First-principles data

Calculations on a Hf atom (bonded to 3 N and 5 C, and to F of the surface) of intact adsorbed HfCp(NMe2)3 on fluorinated monoclinic HfO₂(-111) with a surface F density of 18.3 × 10¹⁴ cm⁻² (areal coverage of 0.76 per square nanometer) with HSE06 ΔSCF on r²SCAN+rVV10 geometries (remark: not checked against measurements; the surface is metastable, as it has a lower form; a bond of the surface opens; less sure for a transition metal in a compound) yield a core-level Hf 4f7/2 binding-energy shift (relative to Hf bonded to 3 N and 5 C in gaseous HfCp(NMe2)3) of 2.17 eV.
Calculations on a Hf atom (bonded to 4 O, and to O of the surface) of intact adsorbed Hf(OMe)4 on amorphous Si₂N₂O surface with NH₂, OH and NH densities of 1.7, 3.4 and 3.4 nm⁻², respectively (areal coverage of 0.85 per square nanometer) with r²SCAN ΔSCF on r²SCAN+rVV10 geometries (remark: not checked against measurements; one small patch, and a learned potential made the glass; the surface is metastable, as it has a lower form; less sure for a transition metal in a compound) yield a core-level Hf 4f7/2 binding-energy shift (relative to Hf bonded to 4 O in gaseous Hf(OMe)4) of -0.28 eV, an initial-state part of the Hf 4f7/2 shift (relative to Hf bonded to 4 O in gaseous Hf(OMe)4) of 0.62 eV and a final-state (screening) part of the Hf 4f7/2 shift (relative to Hf bonded to 4 O in gaseous Hf(OMe)4) of -0.90 eV.
Calculations on a Hf atom (in C8H25HfN4; bonded to 4 N, and to 2 F of the surface) of reacted Hf(NMe2)4 (turned into C8H25HfN4 (with H from the slab, on F)) on GaN(10-10), with one F on each top Ga and one H on each top N (areal coverage of 1.01 per square nanometer) with HSE06 ΔSCF on r²SCAN+rVV10 geometries (remark: not checked against measurements; other products may be lower; less sure for a transition metal in a compound) yield a core-level Hf 4f7/2 binding-energy shift (relative to Hf bonded to 4 N in gaseous Hf(NMe2)4) of 1.70 eV.
With RPBE ΔSCF on r²SCAN+rVV10 geometries, we obtain for a Hf atom (bonded to 3 N and 5 C) of intact adsorbed HfCp(NMe2)3 on bare (010) surface of NiSi (space group Pnma, b < a and b < c) (areal coverage of 0.44 per square nanometer) (remark: not checked against measurements; the thin slab distorts; the surface is metastable, as it has a lower form; less sure for a transition metal in a compound) a core-level Hf 4f7/2 binding-energy shift (relative to Hf bonded to 3 N and 5 C in gaseous HfCp(NMe2)3, after adding the adsorbate-free surface's work function) of 0.32 eV.
With r²SCAN ΔSCF on r²SCAN+rVV10 geometries, we obtain for a Hf atom (in a molecule with no bond to the surface; bonded to 4 N) of intact adsorbed Hf(NMe2)4 on β-Si₃N₄(0001) termination carrying 6.0 NH₂ + 6.0 NH per nm² (areal coverage of 0.67 per square nanometer) (remark: not checked against measurements; less sure for a transition metal in a compound) a core-level Hf 4f7/2 binding-energy shift (relative to Hf bonded to 4 N in gaseous Hf(NMe2)4) of -0.59 eV, an initial-state part of the Hf 4f7/2 shift (relative to Hf bonded to 4 N in gaseous Hf(NMe2)4) of 0.14 eV and a final-state (screening) part of the Hf 4f7/2 shift (relative to Hf bonded to 4 N in gaseous Hf(NMe2)4) of -0.73 eV.
Calculations on a Hf atom (bonded to 4 N, and to 2 O of the surface) of intact adsorbed Hf(NMe2)4 on pristine (010) facet of β-phase Ga₂O₃ (areal coverage of 0.73 per square nanometer) with HSE06 ΔSCF on r²SCAN+rVV10 geometries (remark: not checked against measurements; the surface is metastable, as it has a lower form; partly dissociated, with a bond stretched by over 18%; a bond of the surface opens; less sure for a transition metal in a compound) yield a core-level Hf 4f7/2 binding-energy shift (relative to Hf bonded to 4 N in gaseous Hf(NMe2)4) of 2.15 eV.
With RPBE ΔSCF on r²SCAN+rVV10 geometries, we obtain for a Hf atom (in Cl3Hf; bonded to 3 Cl, and to 3 Ta of the surface) of the adsorbed product of the step HfCl4 → HfCl3* + Cl* on clean (110) surface of tantalum (areal coverage of 0.81 per square nanometer) (remark: not checked against measurements; the product may have lower forms; less sure for a transition metal in a compound) a core-level Hf 4f7/2 binding-energy shift (relative to Hf bonded to 4 Cl in gaseous HfCl4, after adding the adsorbate-free surface's work function) of -4.24 eV.